* O⁺ fragment ion production via e⁻ + MoO2(NH2) → MoO(NH2) + O⁺ + 2e⁻ in the gas phase: B2GP-PLYP-D3(BJ)//ωB97X-D3(BJ) (remark: not checked against measurements) thermodynamic energy threshold E_thr at 0 K 20.45 eV
* gas-phase dissociative attachment (e + Co(SiCl3)(CO)4 → SiCl3 + Co(CO)4⁻): B2GP-PLYP-D3(BJ)//ωB97X-D3(BJ) (remark: not checked against measurements; the double hybrid and the other functionals disagree) thermodynamic energy threshold E_thr at 0 K -1.95 eV
* the gas-phase ion-pair formation e⁻ + GaH3(PMe3) → GaH2(PMe3)⁺ + H⁻ + e⁻: PBE0-D3(BJ)//ωB97X-D3(BJ) (remark: not checked against measurements) thermodynamic energy threshold E_thr at 0 K 7.97 eV
* gas-phase dissociative electron attachment e⁻ + RuMeCl → RuMe⁻ + Cl: PBE0-D3(BJ)//ωB97X-D3(BJ) (remark: not checked against measurements; a ground state's spin is unsure) thermodynamic energy threshold E_thr at 0 K 3.05 eV
* the gas-phase dissociative ionization e⁻ + Ta(NtBu)Br → Ta(NtBu)⁺ + Br + 2 e⁻: ωB97M-V//ωB97X-D3(BJ) (remark: not checked against measurements; a ground state's spin is unsure; spin-contaminated) thermodynamic energy threshold E_thr at 0 K 10.68 eV
* gas-phase electron-impact dissociative ionization B(NH2) + e⁻ → NH2⁺ + B + 2e⁻: PBE0-D3(BJ)//ωB97X-D3(BJ) (remark: not checked against measurements) thermodynamic energy threshold E_thr at 0 K 16.63 eV
* the gas-phase dissociative electron attachment e⁻ + Si(O)HMe → SiHMe⁻ + O: CCSD(T)//ωB97X-D3(BJ) (remark: not checked against measurements) thermodynamic energy threshold E_thr at 0 K 5.73 eV
* the gas-phase dissociative electron attachment e⁻ + CF2CFCF2 → CF2=C=CF2 + F⁻, parent molecule: pentafluoroallyl radical: PBE0-D3(BJ)//ωB97X-D3(BJ) (remark: not checked against measurements) thermodynamic energy threshold E_thr at 0 K -0.37 eV
* gas-phase ion-pair formation e⁻ + ZrCp → Zr⁺ + Cp⁻ + e⁻: PBE0-D3(BJ)//ωB97X-D3(BJ) (remark: not checked against measurements; a ground state's spin is unsure; an atom's spin-orbit lowering may be too small) thermodynamic energy threshold E_thr at 0 K 9.03 eV
* gas-phase ion-pair formation e⁻ + phenol → C6H5O⁺ (SMILES Oc1[c]cccc1) + H⁻ + e⁻: PBE0-D3(BJ)//ωB97X-D3(BJ) (remark: not checked against measurements) thermodynamic energy threshold E_thr at 0 K 12.46 eV
* gas-phase dissociative ionization e⁻ + ZrCpMe → ZrMe⁺ + Cp + 2 e⁻: r2SCAN-D4//ωB97X-D3(BJ) (remark: not checked against measurements) thermodynamic energy threshold E_thr at 0 K 10.61 eV
* gas-phase dissociative ionization e⁻ + Ta(NtBu)(NMe2) → Ta(NtBu)⁺ + NMe2 + 2 e⁻: B2GP-PLYP-D3(BJ)//ωB97X-D3(BJ) (remark: not checked against measurements; a ground state's spin is unsure) thermodynamic energy threshold E_thr at 0 K 10.63 eV